DFT results

CaAgBi2 (P4/nmm, tetragonal) was studied in r²SCAN+rVV10, where its real part of the dielectric constant at a wavelength of 633 nm equals -7.0 and its imaginary permittivity ε″ at 633 nm equals 5.8. Rh3Zn5 (Cmmm, orthorhombic) was studied in r2SCAN meta-GGA, where its real part of the dielectric constant at a wavelength of 633 nm equals -3.2 and its imaginary permittivity ε″ at 633 nm equals 21. Within r2SCAN meta-GGA, LaRh2GeSb (P4/nmm, tetragonal) is found to have a real part of the dielectric constant at a wavelength of 633 nm of -0.56 and an imaginary permittivity ε″ at 633 nm of 13. Within r2SCAN meta-GGA, Sr2NiPt3Si4 (P-4m2, tetragonal) is found to have a real part of the dielectric constant at a wavelength of 633 nm of -8.2 and an imaginary permittivity ε″ at 633 nm of 13. Within r2SCAN meta-GGA, Sc5MgIr4 (P4/mmm, tetragonal) is found to have a real part of the dielectric constant at a wavelength of 633 nm of -7.9 and an imaginary permittivity ε″ at 633 nm of 14. La12Ni6Au (Im-3, cubic) was studied in r2SCAN meta-GGA, where its real part of the dielectric constant at a wavelength of 633 nm equals -8.4 and its imaginary permittivity ε″ at 633 nm equals 17. Lu5Pb3 (P63/mcm, hexagonal) was studied in r2SCAN meta-GGA, where its real part of the dielectric constant at a wavelength of 633 nm equals 11 and its imaginary permittivity ε″ at 633 nm equals 25. Within r2SCAN meta-GGA, LaPtIn (Pnma) is found to have a real part of the dielectric constant at a wavelength of 633 nm of 0.47 and an imaginary permittivity ε″ at 633 nm of 14. ScMnCu4In2 (P4/mmm, tetragonal) was studied in r2SCAN meta-GGA, where its real part of the dielectric constant at a wavelength of 633 nm equals -5.1 and its imaginary permittivity ε″ at 633 nm equals 14. SrAg3Ga3 (R-3m, rhombohedral) was studied in r2SCAN meta-GGA, where its real part of the dielectric constant at a wavelength of 633 nm equals -14 and its imaginary permittivity ε″ at 633 nm equals 24. Within r2SCAN meta-GGA, FePt3 (P63/mmc) is found to have a real part of the dielectric constant at a wavelength of 633 nm of -7.5 and an imaginary permittivity ε″ at 633 nm of 43. ScPd2In4 (P4/mmm) was studied in r2SCAN meta-GGA, where its real part of the dielectric constant at a wavelength of 633 nm equals -3.2 and its imaginary permittivity ε″ at 633 nm equals 17.